First-principles data

With r2SCAN, we obtain for monoclinic Ca$_{3}$Ni$_{5}$Ga (space group No. 15) a magnetization M of 0.00 μB/atom.

Calculations on monoclinic Cu$_{2}$Mn$_{2}$GeS$_{5}$ (space group No. 5) with r2SCAN yield a magnetization M of 0.00 μB/atom.

With HSE06+D3, we obtain for rhombohedral lanthanum oxide fluoride a magnetization M of 0.00 μB/atom.

With r2SCAN, we obtain for PbFCl-type strontium fluoride iodide a magnetization M of 0.00 μB/atom.

With r²SCAN+rVV10, we obtain for orthorhombic K$_{2}$Mn$_{2}$FeS$_{4}$ (space group No. 72) a magnetization M of 0.00 μB/atom.

Calculations on trigonal BiAuSe$_{2}$ (space group No. 164) with r²SCAN+rVV10 yield a magnetization M of 0.00 μB/atom.

With r²SCAN+U, we obtain for rhombohedral NiWMoO$_{7}$ (space group No. 146) (remark: the magnetic order is undecided) a magnetization M of 0.20 μB/atom.

With r2SCAN, we obtain for hexagonal SrTl$_{2}$ (space group No. 194) a magnetization M of 0.00 μB/atom.

With PBE, we obtain for CaFe2O4 (space group C2221) a magnetization M of 0.00 μB/atom.

Calculations on beta-plumbic oxide (space group No. 136) with PBE yield a magnetization M of 0.00 μB/atom.

With HSEsol, we obtain for CsTlWO4 (space group Cm) a magnetization M of 0.00 μB/atom.

With r2SCAN, we obtain for Zr2Ga (space group I4/mcm) a magnetization M of 0.00 μB/atom.

With r²SCAN+U, we obtain for monoclinic YNiMn$_{2}$O$_{6}$ (space group No. 7) a magnetization M of 0.50 μB/atom.

With r2SCAN, we obtain for hexagonal thorium disilicide (space group No. 191) a magnetization M of 0.00 μB/atom.

With r²SCAN+U, we obtain for CoFeHTeO6 (space group Pc) a magnetization M of 0.20 μB/atom.

Calculations on tetragonal Ba$_{2}$Nb$_{3}$O$_{9}$ (space group No. 123) with r2SCAN (remark: the magnetic order is undecided) yield a magnetization M of 0.00 μB/atom.